Computed values

Q: What does vdW-DF-cx give for the neutral Ni vacancy in Ti₂CoNi₂Si₁₀ (R3̄m, rhombohedral) (45 atoms per supercell, pure elements as reference) (remark: doubtful: it includes the strain energy of another functional's geometry)?
A: The formation energy is 2.34 eV.

Q: What does PBEsol give for a neutral Mn vacancy in Sr2MnGaO5 (Ima2) (36-atom cell, from the pure elements)?
A: The formation energy is 3.20 eV.

Task: estimate the PBEsol result for a neutral Hf-on-Ni antisite in HfTiNi2Ge4 (P4mm) (32-atom cell, from the pure elements).
Answer: formation energy 1.03 eV

Q: What does HSE06 give for the neutral S vacancy (site 2 of 2) in SnSTe (R3m, rhombohedral) (24 atoms per supercell, pure elements as reference) (remark: doubtful: it includes the strain energy of another functional's geometry)?
A: The formation energy is 1.07 eV.

Task: estimate the LDA result for a neutral S vacancy in Cs2Cu2SSe (Amm2) (36-atom cell, from the pure elements) (remark: doubtful: it includes the strain energy of another functional's geometry).
Answer: formation energy 3.78 eV

Task: estimate the r2SCAN result for a neutral Ba vacancy (site 2 of 2) in Ba3ScBi2O9 (P-3m1) (30-atom cell, from the pure elements).
Answer: formation energy 7.65 eV

Q: What does PET-OMat-S (machine-learned potential) give for the neutral Pd vacancy (next to 8 Pd and 6 Sn) in Mn₂Pd₇Sn₃ (I4/mmm, tetragonal) (24 atoms per supercell, pure elements as reference) (remark: doubtful: it relaxed to a cell whose proportions differ from the given one's by over 8%)?
A: The formation energy is 1.00 eV.

Q: What does HSE06 give for the neutral Au vacancy in Au₃VSe₄ (P4̄3m, cubic) (32 atoms per supercell, pure elements as reference) (remark: doubtful: it includes the strain energy of another functional's geometry)?
A: The formation energy is 0.05 eV.